Calculated properties

## beta-Ga2O3 [C2/m], C on O's site next to a vacancy of O, on the O site with 4 Ga neighbours at a mean 2.01 Å and the O site with 3 Ga neighbours at a mean 1.87 Å, net spin 1 μB at charge -1 and 0 μB at charge -2, in a metastable form at charge -1
HISS results
remark: one charge is never the lowest (negative U); the host also self-traps holes; such values missed their lab check
luminescence band width at 0 K for capture of a hole by the defect with charge -2: 0.52 eV

## alpha-Al2O3 [R-3c], C on O's site, net spin 0 μB at charge +6 and 1 μB at charge +5, in a metastable form at charge +5
HSE results
remark: it has rearranged away from the named sites; one charge is never the lowest (negative U); the same atoms are lower as another defect; an unsure charge correction; such values missed their lab check
emission linewidth at 0 K for electron capture by the +6 charge state: 0.72 eV

## zinc-blende GaP [F-43m], Rh on Ga's site, net spin 1 μB at charge +1 and 0 μB at charge 0
HSE results
remark: the spin is unsure; a lower electronic state was found; such values missed their lab check
luminescence band width at 0 K for capture of a hole by the defect with charge 0: 0.15 eV

## zinc-blende GeSi, substitutional Ir on the Si site, ordered compound, not a random alloy, M_tot(q = 0) = 1 μB, M_tot(q = -1) = 0 μB
HSE results
remark: the same atoms are lower as another defect; the spin is unsure; such values missed their lab check
luminescence band width at 0 K for capture of a hole by the defect with charge -1: 0.12 eV

## monoclinic ZrO2 [P21/c], Ba on Zr's site, net spin 1 μB at charge -1 and 0 μB at charge -2
DD-r2SCAN results
remark: one charge is never the lowest (negative U); the host also self-traps holes; such values missed their lab check
luminescence band width at 0 K for capture of a hole by the defect with charge -2: 0.45 eV

## GaSb, substitutional Cu on the Ga site, net magnetization 1 μB (q = -1), 0 μB (q = -2)
HISS results
remark: depends on the cell's size; such values missed their lab check
emission linewidth at 0 K for electron capture by the -1 charge state: 0.07 eV
luminescence band width at 0 K for capture of a hole by the defect with charge -2: 0.05 eV

## Ge, B-vacancy complex, net magnetization 1 μB (q = -2), 0 μB (q = -3)
DD-r2SCAN results
remark: the pair isn't bound at some charges; less sure for a partly filled level; depends on the cell's size; such values missed their lab check
luminescence band width at 0 K for capture of a hole by the defect with charge -3: 0.06 eV

## 4H-CSi, pair made of substitutional Ge on the Si site and substitutional Ti on the Si site, hk configuration on Si sites, total magnetic moment 0 μ_B for q = 0 and 1 μ_B for q = -1
HSE results
remark: the pair isn't bound at some charges; such values missed their lab check
luminescence band width at 0 K for capture of a hole by the defect with charge -1: 0.40 eV

## zinc-blende SZn, H at an interstitial site, net magnetization 1 μB (q = 0), 0 μB (q = -1)
DD-r2SCAN results
remark: one charge is never the lowest (negative U); such values missed their lab check
emission linewidth at 0 K for electron capture by the 0 charge state: 0.27 eV
luminescence band width at 0 K for capture of a hole by the defect with charge -1: 0.26 eV

## monoclinic HfO2 [P21/c], C on O's site next to a vacancy of O, on the O site with 4 Hf neighbours at a mean 2.20 Å and the O site with 3 Hf neighbours at a mean 2.08 Å, net spin 1 μB at charge +3 and 0 μB at charge +2, in a metastable form at charge +3
DD-r2SCAN results
remark: it has rearranged away from the named sites; one charge is never the lowest (negative U); the host also self-traps holes; such values missed their lab check
luminescence band width at 0 K for capture of a hole by the defect with charge +2: 0.48 eV

## wurtzite BeO, H at an interstitial site, total spin moment of 0 μB in the +1 charge state and 1 μB in the 0 charge state, with a metastable structure in the 0 charge state
DD-r2SCAN results
remark: one charge is never the lowest (negative U); such values missed their lab check
luminescence band width at 0 K for capture of a hole by the defect with charge 0: 1.24 eV

## OZn, substitutional Mo on the Zn site, net magnetization 0 μB (q = +4), 1 μB (q = +3)
DD-r2SCAN results
remark: an unsure charge correction; such values missed their lab check
emission linewidth at 0 K for electron capture by the +4 charge state: 0.48 eV